1. monoclinic RhNiSi₃Ge (P2/m, monoclinic): HSE06 hybrid DFT theoretical band gap 0.00 eV
2. orthorhombic Sn₅C₄O (Immm, orthorhombic), -1.5% biaxial strain in the (001) plane: r2SCAN meta-GGA theoretical band gap 0.00 eV
3. rhombohedral arsenous chloride (R3̄, rhombohedral): HSE06+D3 theoretical band gap 5.10 eV
4. trigonal RbCs₅As₂ (rubidium cesium arsenide) (P3m1, trigonal): DFT-LDA theoretical band gap 0.00 eV
5. face-centered cubic argon: HSEsol theoretical band gap 10.17 eV; vs expt.: band gap = 14.3 eV (solid, solid, not at room temperature)
6. Zn7BeSe7Te (P3m1): revPBE0 theoretical band gap 2.22 eV
7. monoclinic SrMg₂NiF₈ (strontium magnesium nickel fluoride) (P2/m, monoclinic), spins up-up-down: DFT-LDA theoretical band gap 1.16 eV
8. tetragonal Au-In compound Au₃In (I4/mmm, tetragonal): r2SCAN meta-GGA theoretical band gap 0.00 eV
9. orthorhombic Ti₂FeIr₂PdZnGa (I2₁2₁2₁, orthorhombic), +2.4% uniaxial strain along [100]: DFT (PBEsol) theoretical band gap 0.00 eV
10. hexagonal cesium trichlorocobaltate(II) (P6₃/mmc, hexagonal), +2.25% biaxial strain in the (0001) plane, other dimensions held: HSE03 theoretical band gap 2.95 eV
11. CdZn2BiSb (P-3m1), -1.5% biaxial strain in the (0001) plane: HSE06 hybrid DFT theoretical band gap 0.00 eV
12. TaTiSi3C5 (Cm), +2% uniaxial strain along [001], other dimensions held: DFT (PBEsol) theoretical band gap 0.00 eV
13. trigonal LuHBrI (P3̄m1, trigonal), P-3m1 order with 10% unlike pairs: vdW-DF theoretical band gap 3.36 eV
14. orthorhombic Zr-Al compound Zr₂Al₃ (Cmcm, orthorhombic): vdW-DF3-opt1 theoretical band gap 0.00 eV
15. tetragonal Fe-Tl-Al compound FeTlAl (I4mm, tetragonal): HSE06 hybrid DFT theoretical band gap 0.00 eV
16. monoclinic Mg₂Zn₂Se₃Te (C2, monoclinic): HSE06 hybrid DFT theoretical band gap 2.79 eV